DFT results

* HfMo in Pm3̄m, no. 221, (310) facet: r2SCAN workfunction 3.64 eV